DFT results

cubic RbPbBr3 / WC / conduction-band effective mass 0.21 m0
Hf1 O6 Pb2 Ti1 (space group Pmm2, no. 25), -2% uniaxial strain parallel to [010] / GGA-PBEsol (remark: doubtful) / conduction-band effective mass 0.99 m0
ordered InSe0.5S0.5 (space group P-6m2, no. 187) / PBE+D3(BJ) / conduction-band effective mass 0.10 m0
MgPbSSe (space group R3m) / r2SCAN+SOC / conduction-band effective mass 0.33 m0
ordered AlP0.5Sb0.5 (space group R3m, no. 160) / revPBE (remark: doubtful: the differences between the cells may be largely numerical noise or rounding) / conduction-band effective mass 0.15 m0
AlN (space group P63/mmc) / LDA / conduction-band effective mass 0.30 m0
ordered Hf0.5Ti0.5O2 (space group Pc, no. 7), (001) plane strained biaxially by +1% / GGA-PBE / conduction-band effective mass 2.38 m0
KSbF6 (space group P42/mcm), at 5 GPa / GGA-PBEsol / conduction-band effective mass 0.88 m0
RbAgAu6S4 (space group Cm), +2% uniaxial strain along [010] / GGA-PBE / conduction-band effective mass 0.37 m0
Sc3In2AlN6 (space group C2/m), +3% biaxial strain in the (001) plane / LDA (remark: doubtful) / conduction-band effective mass 0.63 m0
beta-quartz SiO2, ε = +1.5% along [1-100], all other strain components zero / GGA-PBEsol / conduction-band effective mass 0.52 m0; vs experiment: SiO2 (amorphous): electron mass 0.5 m_e (film, tunnelling effective mass, thermally grown thin oxide, Fowler-Nordheim tunnelling)
InGaO3 (space group Cm), +1.6% uniaxial strain along [001] / GGA-PBEsol / conduction-band effective mass 0.18 m0